DFT results

| crystal | symmetry | functional | remark | lowest optical phonon at the zone centre (negative if imaginary) [cm⁻¹] |
|---|---|---|---|---|
| trigonal TiVHf2S8 (titanium vanadium hafnium sulfide) | P-3m1 | rVV10 | - | -156.5 |
| tetragonal Ta-V compound Ta8V | I4/mmm | MACE-MPA-0 (machine-learned potential) | - | 69.18 |
| Mg3Zn3Se2Te4 | P3m1 | DFT (PBEsol) | - | 26.02 |
| cubic Cu-Fe-Al compound Cu2FeAl | Fm-3m | EAM (force field) | not the ground state | 167.3 |